| Compound | System | Method | Remark | Result |
|---|---|---|---|---|
| reaction Ti(N(CH3)2)3(Cp)* → Ti(CH3NCH2)(N(CH3)2)2(Cp)* + H* on Si-terminated C54-TiSi2(111) precovered with 13.2 H per nm² | 1.82 nm² cell | r²SCAN+rVV10//rev-vdW-DF2 | the same calculation in rev-vdW-DF2 missed its lab check on clean surfaces' barriers; the surface itself rearranges; the layer rearranges into a lower form than its reference; the layer has a lower arrangement that the search missed; counts from the reactant's rearranged layer; the top may be too high, as its layer is in a higher form than the reactant's; the search may have missed a lower arrangement of the layer; may include a further rebuilding of the surface; no saddle, and the path may rise further | E_max(proposed path) − E(adsorbed reactant) 1.13 eV |
| reaction Ti(N(CH3)2)2Cl2* → Ti(CH3NCH2)(N(CH3)2)Cl2* + H* on Al-terminated γ-TiAl(110) precovered with 3.7 N(CH3)2 per nm² | 1.37 nm² cell | optB88-vdW//rev-vdW-DF2 | the same calculation in rev-vdW-DF2 missed its lab check on clean surfaces' barriers; the program warned about an electronic state; no saddle was found on the path | E_max(proposed path) − E(adsorbed reactant) 1.62 eV; E_a,app along the proposed path (gas-phase reactant as reference) 0.78 eV |